Calculated properties

Crystal  System  Functional  Remark  E<sub>seg</sub> relative to a substitutional site in bulk NiAl (negative if bound) [eV]
Al-substituting Mn at the [001] symmetric tilt Σ5 (310) grain boundary in CsCl-type NiAl  X_Al substitutional at the GB, distance to GB plane 1.9 Å, one X atom per 0.78 nm²  r²SCAN  not checked against measurements  -0.06